Simulation summary

## C5H12N2S (C2/c)
r²SCAN+rVV10 results
S 3p PDOS per atom integrated over occupied states: 4.5
band center ε_3p − E_VBM of occupied S states: -1.47 eV